crystal	case	method	remark	result
bare MgO(100)	etch step *Mg + *OH + HCl(g) → *Mg-Cl + H2O(g) (HCl turning OH into H2O; once the site has reacted with 1 HCl), 1.41 nm² cell	rev-vdW-DF2//r2SCAN+rVV10	not checked against measurements; the product is barely a minimum	reverse barrier height measured from the adsorbed product state 0.00 eV
a Si dangling bond (backed by three N) near the interface of Si3N4 on the polar faces of GaN	1.0 Å into the amorphous Si3N4 from interface 2, the N face, (000-1), of GaN against Si3N4, total charge 0, reaction: Si• + H2 → Si-H + H	LC-ωPBE	one path at one site in one model; the products have a lower arrangement; not checked against measurements	reverse reaction barrier 0.22 eV; ΔE_rxn 0.38 eV
clean silicon (001) 2×1 surface with SB steps of the rebonded type	reaction PH3(g) → PH2* + H* (dissociative adsorption) at two neighbouring rebonded atoms at a step's foot (bare Si and bare Si), 4.73 nm² surface cell	RPBE//r2SCAN+rVV10	r2SCAN+rVV10 missed its lab check on barriers; a structure isn't fully relaxed; its electronic state is in doubt; other bonds change too; the steps were kept buckled, though a level form with spins is lower in some methods	activation energy of the reverse reaction 1.35 eV
a Si dangling bond (backed by two Si and one O) near the interface of SiO2 on Si(001) (model 3)	0.7 Å into the Si from interface 2, total charge 0, reaction: Si• + H2O → Si-OH + H	DFT-HSE06	one path at one site in one model; the released atom ends up bonded, not free; an end point may not be fully relaxed; more than one step, with one saddle converged; the path dips below its end; not checked against measurements	reverse reaction barrier 0.89 eV